{"compound": "nitrogen-on-oxygen substitutional defect in InGaZnO4 (amorphous, 3 K/ps cooling)", "system": "oxygen position formerly bound to one gallium (1.84 Å) and two indium atoms (2.06, 2.12 Å)", "method": "HISS", "remark": "a learned potential made the glass; not checked against measurements, and a related check on crystals missed; one site in one model", "O vacancy filling energy relative to ½N2 (q = 0 empty, q = -1 filled, EF at the CBM, negative if exothermic) [eV]": -0.70, "O vacancy filling energy relative to ½N2 (q = +2 empty, q = -1 filled, EF at the CBM, negative if exothermic) [eV]": -1.67}